First-principles data

At the DFT (r2SCAN) level, nitrogen substituting for oxygen paired with nitrogen substituting for oxygen (N_O–N_O) in IGZO (InGaZnO4) [P2/m, No. 10] (cation-ordered structure, lowest-energy configuration for each charge state) (remark: the pair may not be bound; not checked against measurements) shows a lowest eigenvalue of the elastic dipole tensor in charge state -2, with the Fermi level at the VBM (positive for lattice expansion) of -2.9 eV, a P2 (principal elastic dipole components ordered P1 ≤ P2 ≤ P3, positive = expansive), q = -2, EF = E_VBM of 5.5 eV and a largest principal elastic dipole component, q = -2, Fermi level referenced to and set at the VBM (positive sign for lattice dilation) of 5.6 eV.

According to r2SCAN on r2SCAN+rVV10 geometries, an N atom (in C9H17HfN2O3; bonded to 2 C and Hf; accepting an H bond from O; one of 2 alike) of the adsorbed product of the step O-Hf(C5H5)(NMe2)2* + O3 → O-Hf(NMe2)2(C5H5O3)* (earlier: HfCp(NMe2)3 binds at O-H and loses NMe2 as HNMe2) on (101) surface of α-cristobalite SiO2 with a single-silanol density of 4.9 nm⁻² (at a coverage of 0.61/nm²) (remark: the product may have lower forms) has a ground-state partial charge on N from Bader analysis of -1.30 e, an atoms-in-molecules (AIM) charge on N with the core vacancy present and its charge counted of -1.19 e, a ΔN_Bader of the adsorbate (core-hole state minus ground state, overestimates charge transfer) of 0.14 and an initial-state N 1s CLS range over like atoms (max − min) of 0.27 eV.